First-principles data

crystal  space group  system  functional  static dielectric constant ε_s (AMSET input)  effective polar-optical-phonon (POP) energy [meV]
Sr3Ir(CN)3  P63/m, No. 176  -  phonons at Γ and the response to a field (r2SCAN)  11.5  32
CdBeSe2  I-42d  temperature: 600, bands: hse06, carriers: electrons, doping: 19  phonons at Γ and the response to a field (r2SCAN+rVV10)  9.3  30
AlSiP  P3m1, No. 156  temperature: 600, bands: hse06, carriers: electrons, doping: 19  phonons at Γ and the response to a field (r2SCAN)  10.4  58
ScInO3  P63cm, No. 185  -  phonons at Γ and the response to a field (r2SCAN)  20.6  65
ZnAlAsSe  R3m  -  phonons at Γ and the response to a field (r2SCAN)  10.0  35
rhombohedral Lu6UO12  -  -  phonons at Γ and the response to a field (r2SCAN)  15.4  61
ordered ZnTe0.5Se0.5  P-4m2, No. 115  temperature: 300, bands: hse06, carriers: electrons, doping: 19  phonons at Γ and the response to a field (r2SCAN+rVV10)  10.0  28
AgCd2InS4  Cm, No. 8  -  phonons at Γ and the response to a field (r2SCAN+rVV10)  9.7  29
perovskite BiInO3  Pna21, No. 33  -  phonons at Γ and the response to a field (r2SCAN)  44.5  54
Lu2WO6  P2/c  -  phonons at Γ and the response to a field (r2SCAN)  20.6  64
CdInAlTe4  I-4, No. 82  temperature: 900, carriers: electrons, doping: 19  phonons at Γ and the response to a field (r2SCAN+rVV10)  10.7  21
hexagonal antiperovskite Ba3BiN  -  -  phonons at Γ and the response to a field (r2SCAN+rVV10)  32.0  22
As2Te2Se  R-3m, No. 166  temperature: 600, carriers: holes, doping: 19  phonons at Γ and the response to a field (r2SCAN+D4)  223.7  22
PbBrCl  Pnma, No. 62  -  phonons at Γ and the response to a field (r2SCAN+rVV10)  45.9  19
orthorhombic Cu2ZnSiS4  -  -  phonons at Γ and the response to a field (r2SCAN)  8.8  37
BiSc3S6  P21/m, No. 11  -  phonons at Γ and the response to a field (r2SCAN+rVV10)  40.6  30